Formula, Symmetry, Method, Plasma frequency [eV], Fermi-surface rms average of vF [×10⁵ m/s], ρλ [×10⁻¹⁶ Ω m²], Lowest plasma frequency ωp [eV], Largest intraband plasma frequency [eV], Resistivity–mean free path product along the best axis [×10⁻¹⁶ Ω m²]
Fe2Co4GaSi, R-3m, r2SCAN, 5.46, 8.80, 14.9, 4.97, 5.69, 13.8